Simulation summary

GAM gives Ru2BaO8 [P-1] a N(E) within ~0.4 eV of E_F of 0.543 states/eV per atom, a near-E_F spin polarization of 61.85 % and a largest atomic spin magnetic moment of 0.538 μB.

DFT (r2SCAN) gives the neutral point defect P_i in Pt3CaP [I4mm] (25-atom cell) a N(E) within ~0.4 eV of E_F of 0.419 states/eV per atom.

DFT (LDA) gives a neutral Ca interstitial in CaLa6Te8 [I4/mmm] (30-atom cell) a N(E) within ~0.4 eV of E_F of 0.577 states/eV per atom.

DFT (r2SCAN) gives the point defect Hf_Pu in RuPuB4 [Cmmm] (1 in 4) (remark: not the ground state) a N(E) within ~0.4 eV of E_F of 0.345 states/eV per atom, a near-E_F spin polarization of 33.31 %, a net spin magnetization integrated over the cell of 13.92 μB and a largest atomic spin magnetic moment of 4.241 μB.

SG4 predicts that Hf2As [I4/mmm] has a N(E) within ~0.4 eV of E_F of 0.544 states/eV per atom.

DFT (r2SCAN) predicts that Ta4V2C3 [P3m1] has a N(E) within ~0.4 eV of E_F of 0.362 states/eV per atom.

DFT-PBEsol gives the neutral point defect Vac_N in AuNiSr2N [P4/mmm] (30-atom cell) a N(E) within ~0.4 eV of E_F of 0.542 states/eV per atom.

DFT (r2SCAN) predicts that the neutral point defect Vac_Ge in Ga2Ca3Ge2 [Immm] (35-atom cell) has a N(E) within ~0.4 eV of E_F of 0.324 states/eV per atom.

r2SCAN+SOC gives Rh5ZrP [P4/mmm] a N(E) within ~0.4 eV of E_F of 0.676 states/eV per atom.

DFT (r2SCAN) gives a vanadium substitutional on Ta in Co2Ta [Fd-3m] (1 in 8) a N(E) within ~0.4 eV of E_F of 0.989 states/eV per atom, a near-E_F spin polarization of -1.00 %, a net spin magnetization integrated over the cell of 25.18 μB and a largest atomic spin magnetic moment of 1.608 μB.

optB88-vdW predicts that the neutral point defect B_i in AuPt3Ca2Ge4 [P-4m2] (30-atom cell) has a N(E) within ~0.4 eV of E_F of 0.422 states/eV per atom.

AM05 predicts that CuPt7Ca2P3 [I-4m2] has a N(E) within ~0.4 eV of E_F of 0.448 states/eV per atom.